1. InGaZnO₄ in the amorphous state, H atom (neighbours Zn at 1.80 Å (which has 4 O); nearest O at 2.31 and 2.42 Å) with the most spin in its sphere at interstitial H (charge 0; as H on metal; nearest metals Zn at 1.8 Å, Ga at 2.5 Å, Ga at 2.6 Å, Ga at 2.8 Å and Zn at 2.9 Å): HSE06 on r²SCAN geometries (remark: a learned potential made the glass; the structure isn't a minimum in HSE06; this form is never the stable one in HSE06) integrated s spin density within the atom's PAW sphere 0.295 electrons